r²SCAN predicts that BaCo2Ga2 (Fddd, orthorhombic) has a magnetic moment per atom of 0.00 μ_B/atom.